First-principles data

intermetallic AgSn4 [P4/nbm, no. 125], (101) slab, thickness t = 6.6 Å | SOGGA | WF: 4.1 eV
InGaPSb [P3m1, no. 156], (11-20) slab, thickness t = 6.3 Å | r²SCAN+D3(BJ) | ionization energy: 5.1 eV